Q: What does r2SCAN meta-GGA give for paramontroseite vanadium dioxide (Pnma, No. 62) ([001]–[100] shear strain: +5.4%)?
A: The frequency of the lowest Γ-point optical mode (negative values denote imaginary frequencies) is 60.21 cm^-1.

Q: What does DFT (PBEsol) give for ordered In0.5Al0.5P0.75Sb0.25 (R3m, No. 160) (remark: without LO-TO splitting)?
A: The highest-frequency Γ mode without LO–TO splitting is 428 cm^-1.

Task: estimate the r2SCAN meta-GGA result for Mg6SeTe5 (R3) (+3% biaxial strain in the (10-10) plane, other dimensions held).
Answer: strain energy 15.23 meV/atom and average in-plane stress (σ_xx + σ_yy)/2 (tensile > 0) 2.372 GPa

Q: What does HISS+SOC give for RbCsAg3AuSb2 (Cm, No. 8)?
A: The theoretical minimum direct band gap is 1.551 eV.

Task: estimate the r2SCAN meta-GGA result for MgYCu2 (P4/mmm, No. 123).
Answer: cell volume per atom 18.1 Å^3/atom

Q: What does HSE06 hybrid DFT give for Ge5Si7 (P3m1) (on the lattice of Sn5Si7)?
A: The theoretical minimum direct band gap is 0.391 eV.

Q: What does LAK give for Sn5Ge4Si3 (P3m1, No. 156) (remark: doubtful: it includes the strain energy of another functional's geometry)?
A: The ΔH_f is 0.20 eV atom⁻¹.

Task: estimate the HSE06 hybrid DFT result for Sc2AlN3 (I4/mmm) (+1.5% uniaxial strain along [001]) (remark: without LO-TO splitting).
Answer: highest-frequency Γ mode without LO–TO splitting 726 cm^-1

Q: What does DD-r2SCANH give for AsOF (R-3m, No. 166)?
A: The theoretical minimum direct band gap is 5.466 eV.

Q: What does r2SCAN meta-GGA give for VTi2SiC4 (P3m1, No. 156) (-1% strain applied along the [11-20] axis)?
A: The density of states within about 0.2 eV of the Fermi energy is 0.321 states/eV per atom, the strain energy is 0.910 meV/atom and the uniaxial stress (+ tensile, − compressive) is -2.484 GPa.

Task: estimate the DD-r2SCANH result for BeMgCd2Te4 (P-42m, No. 111) (biaxially strained by +1.6% in the (001) plane, cell otherwise fixed).
Answer: theoretical bandgap 2.61 eV

Q: What does DFT (PBEsol) give for IrSnTe4 (P-1)?
A: The cell volume per atom is 27.2 Å^3/atom.

Task: estimate the r2SCAN meta-GGA result for KSrRhF6 (P312, No. 149) ((11-20) plane strained biaxially by +1%).
Answer: frequency of the lowest Γ-point optical mode (negative values denote imaginary frequencies) -54.77 cm^-1, mean clamped-ion dielectric constant 2.273 and n_avg (long-wavelength limit, mean over directions) 1.508

Q: What does HSEsol give for AgCuSn (I4mm)?
A: The cell volume per atom is 17.3 Å^3/atom.

Task: estimate the revTPSS result for orthorhombic potassium niobate ((001) plane strained biaxially by -2.4%).
Answer: strain energy 16.77 meV/atom and average in-plane stress (σ_xx + σ_yy)/2 (tensile > 0) -8.236 GPa

Task: estimate the AM05 result for LiAlSiSe4 (I-4, No. 82).
Answer: electron effective mass m* 0.77 m_0